{"formula": "NbW₂MoSi₈", "sg": "P2/m", "xc": "SCAN", "remark": "doubtful: it includes the strain energy of another functional's geometry", "heat of formation [eV per atom]": -0.4}
{"formula": "TiTaAl2", "sg": "Pmmm", "case": "at 3 GPa", "xc": "PBE", "average DOS within approximately ±0.2 eV of the Fermi level [states/eV per atom]": 0.641}
{"formula": "TiV2NbO8", "sg": "Cmm2", "case": "+2.25% shear strain between [001] and [100]", "xc": "PBEsol", "average nearest-neighbor distance ⟨d_NN⟩ [angstrom]": 1.907, "shortest V–X distance (X in the first shell) [angstrom]": 1.844, "largest V–ligand distance in the first coordination shell [angstrom]": 2.036}
{"formula": "TaIrCo₂", "sg": "P4/mmm", "xc": "LDA", "calculated VBM–CBM gap [eV]": 0.0}
{"formula": "Ti₂N₂O", "sg": "Cmc2₁", "xc": "PBEsol", "volume [Å³/atom]": 16}
{"formula": "ScGe₂SbTe₅", "sg": "P3m1", "xc": "B3LYP", "calculated direct gap E_g,dir [eV]": 1.073}
{"formula": "Pb2Si", "sg": "Imm2", "case": "+1.5% uniaxial strain along [100], other dimensions held", "xc": "LDA", "calculated VBM–CBM gap [eV]": 0.0}
{"formula": "Y5Ni15B4", "sg": "P4/mmm", "xc": "PBE", "volume [Å³/atom]": 13}
{"formula": "SrPbTi₂O₆", "sg": "I4mm", "xc": "mBJ", "remark": "doubtful", "electron band mass [m0]": 0.88}
{"formula": "CoPtGeSi", "sg": "Pmm2", "xc": "PET-OMat-S (machine-learned potential)", "bulk modulus [GPa]": 174}
{"formula": "Ti₄ZnGeC₂", "sg": "P-6m2", "xc": "PBEsol", "calculated VBM–CBM gap [eV]": 0.0}
{"formula": "ZnGaPS", "sg": "R3m", "xc": "HSE06@PBE", "calculated VBM–CBM gap [eV]": 2.7}